formula  space group  method  remark  enthalpy of mixing ΔH<sub>mix</sub> from the Pbcn end members SnO<sub>2</sub> and SiO<sub>2</sub> [meV per atom]
SnSi3O8  P2  DFT-r2SCAN  -  83.64
ordered Sn<sub>0.5</sub>Si<sub>0.5</sub>O<sub>2</sub>  Pnc2  DFT-PBEsol  doubtful: the cell and its end members may not have kept one structure  98.04